HSE06 hybrid DFT gives InAl3SbAs3 (space group Pm) a volume of 25.8 Å³ per atom.
DFT-LDA gives ZnSnO₃ (space group Amm2) a lowest optical phonon at the zone centre (negative if imaginary) of -27.98 cm⁻¹.
r2SCAN+SOC gives Sb3Se2 (space group R-3m) (-3.6% biaxial strain in the (0001) plane) a theoretical band gap of 0.00 eV.
r2SCAN meta-GGA gives InBSb₂ (space group P4̄m2) a density of states within about 0.2 eV of the Fermi level of 0.075 states/eV per atom.
HSE06 hybrid DFT predicts that CsKS (space group R-3m) (on the lattice of CsKSe) has a theoretical band gap of 2.75 eV.
HSE06+D3(BJ) gives MgZnPb2Br8 (space group C2/m) (-1.5% uniaxial strain along [010]) a theoretical band gap of 3.34 eV.
r2SCAN meta-GGA predicts that cubic Cs₂HfBr₆ (remark: without LO-TO splitting) has a top optical phonon of 200 cm⁻¹.
r2SCAN+D3(BJ)-ATM gives LaPtSbO₆ (space group P312) (under biaxial strain of +1.6% in the (0001) plane) a mean electronic relative permittivity of 4.607, a long-wavelength refractive index (mean over directions) of 2.147 and a birefringence (extraordinary less ordinary index) of -0.254.